Computed values

crystal & symmetry & system & functional & volume [Å³/atom] \\
\hline
Ga₂In₂P₃As & R3m & (0001) biaxial strain, ε = +3% & PBEsol & 24.4 \\
intermetallic AuAg & Pm & - & PBEsol & 16.8 \\
intermetallic RuNi₂AgAl₄ & R3̄m & (0001) biaxial strain, ε = +3.6% & PBE & 14.2 \\
BiCaS₂F & P4/nmm & - & PBEsol+D3(BJ) & 20.6 \\
Sc3InAlN5 & R3m & - & MACE-MPA-0 (machine-learned potential) & 11.2 \\
Zn₂SSe & P3m1 & - & LDA & 20.2 \\
L11 CuPt & - & (0001) biaxial strain, ε = +1% & PBEsol & 13.6 \\
niobium tungsten oxide Nb₃WO₈ & Cmmm & under 9 GPa & r2SCAN & 11.3 \\